Simulation summary

[RPBE ΔSCF on r²SCAN+rVV10 geometries] adsorbate-free Co(0001), surface Co atom (bonded to H and 9 Co, and to Si of the adsorbate; 0.1 Å above the adsorbate-free surface's top heavy atom; one of 6 alike) beside intact adsorbed trisilylamine, coverage 1.19 per nm² (remark: its lab check passed, but had no case like this; its calibration, in a metal, may not carry over; at best metastable, as a reacted form is lower; about the mean of a spin-split line): Co 2p3/2 BE (vs. EF, one-point calibration to experiment) = 778.33 eV
[r²SCAN ΔSCF on r²SCAN+rVV10 geometries] adsorbate-free Rh(111), Co atom (bonded to H, 4 C and Co, and to Rh of the surface) of intact adsorbed dicobalt hexacarbonyl tert-butylacetylene, coverage 1.01 per nm² (remark: its lab check passed, but had no case like this; partly dissociated, with a bond stretched by over 18%; its calibration, in a metal, may not carry over; at best metastable, as a reacted form is lower; less sure for a transition metal in a compound): Co 2p3/2 BE (vs. EF, one-point calibration to experiment) = 778.81 eV
[RPBE ΔSCF on r²SCAN+rVV10 geometries] clean CoSi2(111) surface with Si–Co–Si trilayer termination, surface Co atom (bonded to 7 Si, and to Ti of the adsorbate; 0.5 Å below the adsorbate-free surface's top heavy atom) beside intact adsorbed TiBr4, coverage 0.91 per nm² (remark: its lab check passed, but had no case like this; partly dissociated, with a bond stretched by over 18%; its calibration, in a metal, may not carry over; at best metastable, as a reacted form is lower): Co 2p3/2 BE (vs. EF, one-point calibration to experiment) = 778.87 eV
[RPBE ΔSCF on r²SCAN+rVV10 geometries] bare Ir(111), Co atom (in C11H10Co2O5; bonded to 4 C and Co, and to Ir of the surface) of the adsorbed product of the step CCTBA → CO* + C11H10Co2O5* (CCTBA dissociates at its Co-C bond), coverage 0.98 per nm² (remark: its lab check passed, but had no case like this; its calibration, in a metal, may not carry over; the product may have lower forms; less sure for a transition metal in a compound): Co 2p3/2 BE (vs. EF, one-point calibration to experiment) = 778.66 eV
[r²SCAN ΔSCF on r²SCAN+rVV10 geometries] bare Mo(110), Co atom (bonded to 5 C, and to Mo of the surface) of intact adsorbed dicobalt hexacarbonyl tert-butylacetylene, coverage 0.65 per nm² (remark: its lab check passed, but had no case like this; partly dissociated, with a bond stretched by over 18%; its calibration, in a metal, may not carry over; less sure for a transition metal in a compound): Co 2p3/2 BE (vs. EF, one-point calibration to experiment) = 779.27 eV
[r²SCAN ΔSCF on r²SCAN+rVV10 geometries] adsorbate-free Cu(111), Co atom (in C5H5Co; bonded to 5 C, and to 3 Cu of the surface) of the adsorbed product of the step Co(C5H5)(CO)* → Co(C5H5)* + CO* (earlier: CoCp(CO)2 dissociates at its bond to CO), coverage 1.14 per nm² (remark: its lab check passed, but had no case like this; may be in another magnetic state; its calibration, in a metal, may not carry over; the product may have lower forms; less sure for a transition metal in a compound): Co 2p3/2 BE (vs. EF, one-point calibration to experiment) = 777.73 eV